DFT results

According to r²SCAN+rVV10, the polar Pca2₁ phase of HfO₂ with 3.12 cat.% Ba and 6.25 cat.% Ta (σ = 0, Hf₂₉Ta₂BaO₆₄ SQS (one configuration), monodomain, direction 1 = longest axis, direction 3 = +P defined from the fluorite structure) (remark: not checked against measurements) has a piezoelectric constant d33 of -2.4 pm/V, a piezoelectric constant d31 of -3.5 pm/V, a piezoelectric constant d32 of -1.7 pm/V, a piezoelectric constant d15 of -2.3 pm/V, a piezoelectric constant d24 of 7.9 pm/V and a piezoelectric constant d33,f of a clamped film (along c) of -4.02 pm/V.
According to r²SCAN+rVV10, ZrO₂ (polar orthorhombic, No. 29) doped with Al on 3.12% of cation sites and H on 1.56% of anion sites (σ = 0, Zr₃₁AlO₆₃H SQS (one configuration), monodomain, direction 1 = longest axis, direction 3 = +P defined from the fluorite structure) (remark: not checked against measurements) has a piezoelectric constant d33 of -3.1 pm/V, a piezoelectric constant d31 of -2.8 pm/V, a piezoelectric constant d32 of -3.1 pm/V, a piezoelectric constant d15 of -3.3 pm/V, a piezoelectric constant d24 of 8.6 pm/V and a piezoelectric constant d33,f of a clamped film (along c) of -4.97 pm/V.